Computed values

non-crystalline InGaZnO4 formed by cooling at 270 kelvin per picosecond, O atom (bonded to 1 In, 1 Ga and 2 Zn; 3.47 Å from the defect) at an O vacancy (charge 0; the missing O was bonded to 1 In, 1 Ga and 2 Zn; nearest metals Zn at 1.7 Å, Zn at 1.7 Å, Ga at 1.7 Å, In at 2.4 Å and In at 3.4 Å) by DFT (r2SCAN) (remark: not checked against measurements; a learned potential made the glass; includes a lasting rearrangement of the glass; with the core hole its sign may differ) -> initial-state O 1s core-level shift (CLS) from the mean O binding energy in the defect-free film 0.09 eV, initial-state O 1s core-level shift (CLS) from the same atom's binding energy in the pristine structure -0.28 eV
amorphous ternary oxide containing indium and zinc in a mole ratio of 1 to 3, O atom (bonded to 1 In and 3 Zn; 1.89 Å from the defect) at an O vacancy (charge +2; the missing O was bonded to 1 In and 3 Zn; nearest metals Zn at 2.0 Å, Zn at 2.3 Å, In at 2.6 Å, Zn at 2.7 Å and Zn at 3.3 Å) by DFT (r2SCAN) (remark: not checked against measurements; a learned potential made the glass; without the cell's charged background, about 0.2 eV higher per unit of positive charge; with the core hole its sign may differ) -> initial-state O 1s core-level shift (CLS) from the mean O binding energy in the defect-free film 0.31 eV, initial-state O 1s core-level shift (CLS) from the same atom's binding energy in the pristine structure 0.11 eV
amorphous 1:3:2 indium-gallium-zinc oxide, O atom (bonded to 1 Ga and 3 Zn; 3.16 Å from the defect) at an O vacancy (charge +2; the missing O was bonded to 1 In, 1 Ga and 1 Zn; nearest metals Zn at 2.4 Å, In at 2.5 Å, Ga at 2.8 Å, Zn at 3.1 Å and Zn at 3.3 Å) by DFT (r2SCAN) (remark: not checked against measurements; a learned potential made the glass; without the cell's charged background, about 0.2 eV higher per unit of positive charge; with the core hole its sign may differ) -> initial-state O 1s core-level shift (CLS) from the mean O binding energy in the defect-free film 0.07 eV, initial-state O 1s core-level shift (CLS) from the same atom's binding energy in the pristine structure -0.06 eV
amorphous 5:1:6 indium-gallium-zinc oxide, O atom (bonded to 1 In and 3 Zn; 2.58 Å from the defect) at interstitial H (charge -1; as a hydroxyl; nearest metals Zn at 2.4 Å, In at 2.6 Å, In at 2.8 Å, In at 2.9 Å and In at 3.1 Å) by DFT (r2SCAN) (remark: not checked against measurements; a learned potential made the glass; metals trap two of the electrons, and in HSE06 such forms are almost never as stable as charge +1; includes a lasting rearrangement of the glass; without the cell's charged background, about 0.2 eV higher per unit of positive charge; with the core hole its sign may differ) -> initial-state O 1s core-level shift (CLS) from the mean O binding energy in the defect-free film 0.54 eV, initial-state O 1s core-level shift (CLS) from the same atom's binding energy in the pristine structure 0.05 eV
amorphous 2:1:1 indium-gallium-zinc oxide, O atom (of a hydroxyl; neighbours In at 2.13 Å (which has 5 O), In at 2.27 Å (6 O); H at 0.969 Å; 0.97 Å from the defect) at interstitial H (charge -1; as a hydroxyl; nearest metals In at 2.6 Å, In at 2.7 Å, Zn at 2.8 Å, Ga at 2.8 Å and Zn at 3.2 Å) by DFT (r2SCAN) (remark: not checked against measurements; a learned potential made the glass; it may ionize in a larger cell; metals trap two of the electrons, and in HSE06 such forms are almost never as stable as charge +1; without the cell's charged background, about 0.2 eV higher per unit of positive charge; with the core hole its sign may differ) -> initial-state O 1s core-level shift (CLS) from the mean O binding energy in the defect-free film 0.76 eV, initial-state O 1s core-level shift (CLS) from the same atom's binding energy in the pristine structure 0.66 eV
Ga2O3 in the amorphous phase, O atom (bonded to 3 Ga; 1.76 Å from the defect) at interstitial H (charge -1; as a hydroxyl; nearest metals Ga at 2.4 Å, Ga at 2.4 Å, Ga at 2.5 Å, Ga at 2.8 Å and Ga at 3.2 Å) by DFT (r2SCAN) (remark: not checked against measurements; a learned potential made the glass; metals trap two of the electrons, and in HSE06 such forms are almost never as stable as charge +1; includes a lasting rearrangement of the glass; without the cell's charged background, about 0.2 eV higher per unit of positive charge; with the core hole its sign may differ) -> initial-state O 1s core-level shift (CLS) from the mean O binding energy in the defect-free film 0.45 eV, initial-state O 1s core-level shift (CLS) from the same atom's binding energy in the pristine structure 0.20 eV
amorphous In-Zn oxide (In:Zn = 1:1), O atom (bonded to 3 In and 1 Zn; 2.77 Å from the defect) at interstitial H (charge -1; as H on metal; nearest metals In at 1.8 Å, In at 2.0 Å, In at 2.9 Å, In at 2.9 Å and In at 3.0 Å) by DFT (r2SCAN) (remark: not checked against measurements; a learned potential made the glass; usually not the lowest form at this charge; without the cell's charged background, about 0.2 eV higher per unit of positive charge; with the core hole its sign may differ) -> initial-state O 1s core-level shift (CLS) from the mean O binding energy in the defect-free film -0.18 eV, initial-state O 1s core-level shift (CLS) from the same atom's binding energy in the pristine structure -0.05 eV
amorphous In-Zn oxide (In:Zn = 1:5), O atom (bonded to 1 In and 3 Zn; 3.35 Å from the defect) at an O vacancy (charge +2; the missing O was bonded to 4 Zn; nearest metals Zn at 2.1 Å, Zn at 2.5 Å, Zn at 2.6 Å, Zn at 2.7 Å and Zn at 3.7 Å) by DFT (r2SCAN) (remark: not checked against measurements; a learned potential made the glass; includes a lasting rearrangement of the glass; without the cell's charged background, about 0.2 eV higher per unit of positive charge; with the core hole its sign may differ) -> initial-state O 1s core-level shift (CLS) from the mean O binding energy in the defect-free film 0.77 eV, initial-state O 1s core-level shift (CLS) from the same atom's binding energy in the pristine structure 0.47 eV
amorphous In-Ga-Zn oxide (In:Ga:Zn = 2:2:1), O atom (bonded to 1 In, 1 Ga and 1 Zn; 3.86 Å from the defect) at interstitial H (charge +1; as a hydroxyl; nearest metals Ga at 2.4 Å, In at 2.5 Å, Ga at 2.5 Å, Zn at 2.6 Å and Ga at 2.9 Å) by DFT (r2SCAN) (remark: not checked against measurements; a learned potential made the glass; without the cell's charged background, about 0.2 eV higher per unit of positive charge; with the core hole its sign may differ) -> initial-state O 1s core-level shift (CLS) from the mean O binding energy in the defect-free film -0.35 eV, initial-state O 1s core-level shift (CLS) from the same atom's binding energy in the pristine structure 0.11 eV
amorphous In-Zn oxide (In:Zn = 1:2), O atom (bonded to 1 In and 3 Zn; 3.14 Å from the defect) at an O vacancy (charge +2; the missing O was bonded to 1 In and 3 Zn; nearest metals In at 2.3 Å, Zn at 2.4 Å, Zn at 2.5 Å, Zn at 2.7 Å and Zn at 3.3 Å) by DFT (r2SCAN) (remark: not checked against measurements; a learned potential made the glass; without the cell's charged background, about 0.2 eV higher per unit of positive charge; with the core hole its sign may differ) -> initial-state O 1s core-level shift (CLS) from the mean O binding energy in the defect-free film -0.02 eV, initial-state O 1s core-level shift (CLS) from the same atom's binding energy in the pristine structure 0.14 eV
amorphous In-Ga-Zn oxide (In:Ga:Zn = 10:1:1), O atom (bonded to 3 In; 3.10 Å from the defect) at interstitial H (charge +1; as a hydroxyl; nearest metals In at 2.5 Å, In at 2.6 Å, Zn at 2.8 Å, In at 3.1 Å and Ga at 3.3 Å) by DFT (r2SCAN) (remark: not checked against measurements; a learned potential made the glass; without the cell's charged background, about 0.2 eV higher per unit of positive charge; with the core hole its sign may differ) -> initial-state O 1s core-level shift (CLS) from the mean O binding energy in the defect-free film -0.20 eV, initial-state O 1s core-level shift (CLS) from the same atom's binding energy in the pristine structure 0.04 eV
amorphous In-Ga-Zn oxide (In:Ga:Zn = 4:2:3), O atom (of a hydroxyl; neighbours Zn at 2.02 Å (which has 4 O), In at 2.29 Å (6 O), Zn at 2.32 Å (5 O); H at 0.970 Å; 0.97 Å from the defect) at interstitial H (charge +1; as a hydroxyl; nearest metals Zn at 2.3 Å, Zn at 2.6 Å, Zn at 2.7 Å, In at 2.8 Å and In at 2.8 Å) by DFT (r2SCAN) (remark: not checked against measurements; a learned potential made the glass; without the cell's charged background, about 0.2 eV higher per unit of positive charge; with the core hole its sign may differ) -> initial-state O 1s core-level shift (CLS) from the mean O binding energy in the defect-free film 1.15 eV, initial-state O 1s core-level shift (CLS) from the same atom's binding energy in the pristine structure 1.72 eV
amorphous ternary oxide containing gallium and zinc in a mole ratio of 1 to 2, O atom (bonded to 3 Zn; 2.73 Å from the defect) at an O vacancy holding two H (charge +2; as one H on metal and a hydroxyl; the missing O was bonded to 1 Ga and 3 Zn; nearest metals Ga at 1.9 Å, Zn at 1.9 Å, Zn at 2.1 Å, Zn at 2.8 Å and Zn at 3.3 Å) by DFT (r2SCAN) (remark: not checked against measurements; a learned potential made the glass; without the cell's charged background, about 0.2 eV higher per unit of positive charge; with the core hole its sign may differ) -> initial-state O 1s core-level shift (CLS) from the mean O binding energy in the defect-free film -0.41 eV, initial-state O 1s core-level shift (CLS) from the same atom's binding energy in the pristine structure 0.12 eV
amorphous ternary oxide containing gallium and zinc in a mole ratio of 1 to 5, O atom (bonded to 1 Ga and 3 Zn; 3.85 Å from the defect) at interstitial H (charge -1; as a hydroxyl; nearest metals Zn at 2.5 Å, Zn at 2.5 Å, Zn at 2.6 Å, Zn at 2.6 Å and Zn at 3.1 Å) by DFT (r2SCAN) (remark: not checked against measurements; a learned potential made the glass; metals trap two of the electrons, and in HSE06 such forms are almost never as stable as charge +1; includes a lasting rearrangement of the glass; without the cell's charged background, about 0.2 eV higher per unit of positive charge; with the core hole its sign may differ) -> initial-state O 1s core-level shift (CLS) from the mean O binding energy in the defect-free film 0.39 eV, initial-state O 1s core-level shift (CLS) from the same atom's binding energy in the pristine structure -0.15 eV
amorphous 4:1:1 indium-gallium-zinc oxide, O atom (bonded to 3 In; 3.86 Å from the defect) at interstitial H (charge +1; as a hydroxyl; nearest metals Zn at 2.5 Å, In at 2.6 Å, Ga at 2.6 Å, In at 2.7 Å and In at 3.0 Å) by DFT (r2SCAN) (remark: not checked against measurements; a learned potential made the glass; without the cell's charged background, about 0.2 eV higher per unit of positive charge; with the core hole its sign may differ) -> initial-state O 1s core-level shift (CLS) from the mean O binding energy in the defect-free film -0.22 eV, initial-state O 1s core-level shift (CLS) from the same atom's binding energy in the pristine structure -0.07 eV
Al2O3 on GaN(0001), model's only O atom bonded to one Al and one Ga in the amorphous Al2O3 in a stack by PBEsol on HSE06 geometries (remark: atoms' shifts narrowly missed their lab check; one small model of the interface; the glass has partly ordered) -> O 1s initial-state CLS with respect to the average line position in the a-Al2O3 interior -0.53 eV